According to r2SCAN meta-GGA, KC3O4N5 (P2_1/c, #14) has an elastic shear modulus of 6.1 GPa, an E-modulus of 15.9 GPa, a Poisson coefficient of 0.31, a ρ of 2.06 g/cm3, a bulk modulus (K) of 11.1 GPa and an AU of 1.9.
According to r2SCAN meta-GGA, Ir5In6 (Immm, #71) has an avg. Bader charge (Ir) of -0.99 e and an avg. Bader charge (In) of 0.83 e.